## monoclinic indium(III) telluride in P21/c, monoclinic
r2SCAN+rVV10 results
nearest neighbours (In–Te): 2.75 Å

## tetragonal GdCr4Al8 in I4/mmm, tetragonal
DFT-r2SCAN results
mean Bader charge (Gd): 1.43 e
mean Bader charge (Cr): -0.49 e
mean Bader charge (Al): 0.06 e

## tetragonal NbMnGa2 in P4/mmm, tetragonal
DFT-r2SCAN results
formation energy: -0.32 eV/atom

## CoSbS in P213
DFT-r2SCAN results
electrons per atom (filled shells, S 3p): 4.6
band centre from the valence band top (filled shells, S 3p): -4.15 eV

## orthorhombic MnZn6Ga in Amm2, orthorhombic
DFT-r2SCAN results
formation energy: -0.01 eV/atom

## orthorhombic Sc5MgIn4 in Pmmm, orthorhombic
DFT-r2SCAN results
net magnetic moment: 0.00 μB/atom

## trigonal KMgIrH6 in P312, trigonal
DFT-r2SCAN results
formation energy: -0.44 eV/atom

## monoclinic Na2RuH2F8 in C2/m, monoclinic
DFT-r2SCAN results
mean Bader basin volume (Na): 8.1 Å³
mean Bader basin volume (Ru): 10.6 Å³
mean Bader basin volume (H): 0.9 Å³
mean Bader basin volume (F): 14.8 Å³

## K2Fe(SeO4)2·2H2O in P-1
r2SCAN+U results
mean electron effective mass: 0.60 m_e

## Ca2RuSbO6 in P21/c
r2SCAN shifted to the HSE06 gap results
calculated onset above band gap: 0.00 eV
onset of direct absorption at 10 per μm: 2.29 eV
direct absorption at 589 nm: 0.00 per μm
efficiency of an ideal solar cell 0.5 μm thick by direct absorption: 17.2 %

## C6H21BN3P in Cc
r2SCAN+rVV10 results
electron mass (along b): 0.71 m_e
electron mass (at 7° from [101]): 0.98 m_e
electron mass (at 22° from [10−1]): 1.8 m_e

## triclinic K2CdFeCl6 in P-1, triclinic
r2SCAN+U+rVV10 results
field gradient Vzz (Fe): 18.3 ×10²¹ V/m²
field gradient's asymmetry (Fe): 0.11